Calculated properties

Q: What does DFT-PBEsol give for Ni₂Pt₄Si₃ [#38] (remark: doubtful: the cell and its end members may not have kept one structure)?
A: The energy of mixing ΔE_mix (reference states: Pt₂Si and Ni₂Si, both in space group P6̄2m) is 22.59 meV per atom.